Calculated properties

crystal, symmetry, system, functional, remark, result, expt.
W2AlGaB2, C2, "Ge substituting for Al, 1 in 5", DFT-r2SCAN, -, unit cell dimension a 3.218 Å; b 13.76 Å; unit-cell edge length c 3.132 Å; mean shortest interatomic distance from the doping site 2.353 Å; change in average atomic volume 0.217 %, -
magnesium chromite (MgCr2O4), I4_1/amd, "Li replacing Mg (LiMg), 1 of 4 replaced", DFT-PBEsol, -, unit cell dimension a 5.903 Å; unit-cell edge length c 8.066 Å; average distance from the dopant site to its 4 nearest neighbors 1.957 Å; change in average atomic volume -1.359 %, -
lead zirconate titanate 50/50 (Pb2ZrTiO6), Pm, "F replacing O (FO) (next to 1 Zr), 1 of 18 replaced", DFT-PBE, -, unit cell dimension a 4.065 Å; b 8.091 Å; unit-cell edge length c 4.381 Å; mean shortest interatomic distance from the doping site 2.146 Å; change in average atomic volume 0.471 %, -
B20 CoSi, P213, "Ge substituting for Si, 1 in 16", DFT-PBEsol, -, unit cell dimension a 4.399 Å; average distance from the dopant site to its 13 nearest neighbors 2.550 Å; change in average atomic volume 0.814 %, -
vanadium difluoride (VF2), P4_2/mnm, -, DFT-PBE, -, unit cell dimension a 4.829 Å; unit-cell edge length c 3.286 Å; theoretical density 3.854 g/cc; average nearest-neighbor distance ⟨dNN⟩ 2.093 Å; shortest interatomic contact 2.093 Å, "a = 4.8, c = 3.24 Å (rutile, X-ray diffraction), density = 3960 kg/m³, or 3.96 g/cm³ (tetragonal)"
ScGaO3, C2/m, "N replacing O (NO) (next to 1 Ga and 2 Sc), 16.7% N substitution", DFT-PBEsol, -, unit cell dimension a 12.73 Å; b 3.183 Å; unit-cell edge length c 6.029 Å; average distance from the dopant site to its 3 nearest neighbors 2.038 Å; change in average atomic volume 1.953 %, -
Sr2ZrRuO6, I4/m, "F replacing O (FO) (6-fold site), 8.33% F substitution", DFT-r2SCAN, -, unit cell dimension a 5.717 Å; unit-cell edge length c 8.075 Å; average distance from the dopant site to its 2 nearest neighbors 2.154 Å; change in average atomic volume 1.176 %, -
trihafnium tetranitride (Hf3N4), I-43d, -, DFT-PBEsol, -, unit cell dimension a 7.519 Å; theoretical density 9.241 g/cc; average nearest-neighbor distance ⟨dNN⟩ 2.044 Å; average distance d_avg from Hf to the 4 nearest atoms 2.044 Å, "Hf3N4 (cubic (c-Hf3N4), I-43d): density = 13.06 g/cm³"
Ge9Si5, Cm, "In replacing Si (InSi) (site 2 of 5), 1 of 15 replaced", DFT-PBEsol, -, unit cell dimension a 6.884 Å; b 3.974 Å; unit-cell edge length c 22.76 Å; average distance from the dopant site to its 4 nearest neighbors 2.566 Å; change in average atomic volume 1.256 %, -
delafossite CuRhO2, R-3m, "Zn substituting for Cu, 1 in 7", DFT-PBEsol, -, unit cell dimension a 3.079 Å; unit-cell edge length c 17.00 Å; average distance from the dopant site to its 2 nearest neighbors 1.922 Å; change in average atomic volume 0.838 %, -
Ga2InN3, R3, -, DFT-r2SCAN, -, unit cell dimension a 5.732 Å; unit-cell edge length c 16.14 Å, -
VNbAs2Cl2, P2/m, "Ta substituting for Nb, 1 in 4", DFT-PBEsol, doubtful: the cell may not be fully relaxed, unit cell dimension a 5.909 Å; b 3.269 Å; unit-cell edge length c 6.491 Å; average distance from the dopant site to its 6 nearest neighbors 2.537 Å; change in average atomic volume 0.268 %, -